BLYP run on Zr8N7 (space group C2/m, monoclinic), neutral V_N (site 2 of 4), supercell of 30 atoms, under zirconium-rich conditions (remark: doubtful: it includes the strain energy of another functional's geometry) finished: energy of formation = -0.10 eV
DFT (PBEsol) run on PdRuZr2 (space group P4/mmm, tetragonal), neutral Zr_Pd, 32 atoms per supercell, pure elements as reference finished: energy of formation = 1.74 eV